First-principles data

When Au2AgZn (#123) (at 4 GPa) is calculated with hybrid DFT (HSE06), the min. optical phonon freq. at Γ (imag. as negative) is 67.66 cm⁻¹.